Within r²SCAN, Rb$_2$Mn$_3$Te$_4$ [No. 72] is found to have a calculated E$_{gap}$ of 2.0 eV.
Fe2MnAl [I4/mmm] was studied in r²SCAN, where its D$_{calc}$ equals 6.36 g cm⁻³, its energy relative to competing phases equals 86 meV/atom, its cohesive energy equals 4.14 eV/atom and its D(E$_F$) equals 0.73 per eV per atom.
Within r²SCAN, the (201) facet of Cu$_{12}$Al$_3$Si [No. 123] is found to have a surface energy of 1.6 J/m2.
Within r²SCAN+rVV10, Cu$_2$MgGeTe$_4$ [No. 121] is found to have a bulk modulus of 53 GPa.
Within r²SCAN, Nb$_3$N$_2$ [No. 167] is found to have a cell volume per atom of 12 Å³ per atom.
zinc indium selenide [No. 82] was studied in r²SCAN, where its calculated Kane energy at the minimum direct band gap equals 6.66 eV.
The (22-1) surface of Ag2Au2In [C2/c] was studied in r²SCAN, where its surface energy equals 0.8 J/m2.
Co2V2O7 [P21/c] was studied in r²SCAN, where its calculated E$_{gap}$ equals 1.3 eV.
Within r²SCAN, Ni13Zn3 [Im-3m] is found to have a maximum local magnetic moment of 0.88 μ_B, a spontaneous magnetization of 0.49 T, an abs(P(E$_F$)) of 59 % and a lowest energy among non-FM spin configurations, referenced to FM of 44 meV per magnetic atom.
Y$_3$Zr$_2$N$_4$ [No. 12] was studied in r²SCAN, where its principal plasma energy ratio ħω_p,mid/ħω_p,max equals 0.94, its solar absorptance α$_s$ (flat surface) equals 54 %, its light transmittance τ$_v$ of a layer of thickness 10 nm under daylight illumination equals 44 %, its plasmonic quality factor −ε$_1$/ε$_2$ at 633 nm equals 0.00, its reflectivity at 633 nm equals 43 % and its absolute reflectance anisotropy between polarizations at 633 nm equals 33 points.
MgSn [No. 123] was studied in r²SCAN, where its net spin moment equals 0.0 Bohr magnetons per atom.
Within r²SCAN's bands fitted to HSE06's (with spin-orbit coupling), La$_3$GaTe$_6$ [No. 36] is found to have an energy gap E$_g$ of the band structure used, at the HSE06+SOC level of 1.33 eV.
WGeAs [No. 12] was studied in GGA-PBEsol, where its blueshift of the highest-frequency Raman-active mode under 1% linear compression equals 16.4 cm⁻¹.
Y$_3$WO$_7$ [No. 63] was studied in r²SCAN+U+rVV10 (remark: without LO-TO splitting), where its highest phonon wavenumber at q = 0 (without LO–TO splitting) equals 841 cm⁻¹.
Within Boltzmann equation in the hybrid HSE06, HfAsTe [No. 71] (temperature: 300) (remark: without scattering by electrons; metallic, and in good metals electrons carry most of the heat; the lattice part leaves out scattering by electrons, so may be too high) is found to have an average lattice thermal conductivity at room temperature from the Boltzmann transport equation (HSE06) of 14.27 W/(m·K), a HSE06 Boltzmann-transport lattice thermal conductivity κ$_l$ along the poorest-conducting direction at room temperature of 11.27 W/(m·K) and a max/min LTC anisotropy at room temperature (DFT-HSE06 + BTE) of 1.44.
Within DD-RSH-CAM with spin-orbit coupling, garnet-type Sr$_3$Sc$_2$Ge$_3$O$_{12}$ is found to have a calculated E$_{gap}$ of 7.0 eV.